DFT results

Ru in P63/mmc, cleavage fracture on a (0001) plane decorated with Be_Ru substitutional defects, 3.95 Be per nm² or 1 per 4 primitive cells of the plane, neutral cell, cut between atomic planes 2.13 Å apart by DFT-r2SCAN (remark: not checked against measurements) -> W_sep(with Be) − W_sep(pure) per Be atom for rigid cleavage -0.86 eV, σ_max of the rigid traction–separation curve 36.2 GPa, relative change in maximum cleavage stress compared with the pristine crystal -8.6 %